Calculated properties

a Sb monomer on Ti(0001) was studied in RPBE (remark: not checked against measurements), where its E_ad, free-atom reference (negative for exothermic adsorption) equals -3.954 eV.
a Ta monomer on Pd(111) was studied in r²SCAN+rVV10 (remark: this method missed its lab check on metal adatoms; the slab's magnetism may be an artefact), where its E_ad, free-atom reference (negative for exothermic adsorption) equals -7.347 eV.